Computed values

When a Ni dopant on a Hf site in rock-salt hafnium(III) nitride in Fm3̄m (1-in-16 replacement) is calculated with PBEsol+DMFT, the largest lasting moment of a d shell in the paramagnet is 0.000 μB and the largest instantaneous moment of a d shell is 0.643 μB.
When a neutral vacancy on the Mg sublattice in Mg₃Pd₂Ag₃ in P6̄2m (24-atom supercell, referenced to the pure elements) is calculated with MS-B86bl (remark: doubtful: it includes the strain energy of another functional's geometry), the formation energy is 2.12 eV.
We ran r²SCAN on a Zn dopant on a Pt site in L12 MnPt₃ (1-in-24 replacement) and found that its density of states within about 0.4 eV of the Fermi level is 0.638 states/eV per atom, its spin polarisation near the Fermi level is 12.66 % and its largest spin moment on one atom is 4.126 μB.
We ran HISS on a (100)-oriented K₂CdCl₄ surface in C2/m (22.9 Å thick film) and found that its theoretical smallest direct gap is 5.969 eV.
When SnPtSe₄ in P3̄m1 is calculated with HSE06+D3(BJ), the density of states within about 0.4 eV of the Fermi level is 0.101 states/eV per atom.
When Ag2CdI4 in I-42m is calculated with GFN1-xTB (tight binding), the electron effective mass is 0.55 m_e.
When MnNiCl₆ in P3̄1m is calculated with LC-ωPBE, the theoretical widest gap near the Fermi level is 6.738 eV, the theoretical gap between filled and empty levels is 6.738 eV and the largest spin moment on one atom is 3.146 μB.
When a neutral native Y interstitial in YZnGa₂ in P4/mmm (32-atom supercell, referenced to the pure elements) is calculated with BEEF-vdW (remark: doubtful: it includes the strain energy of another functional's geometry), the formation energy is 0.58 eV.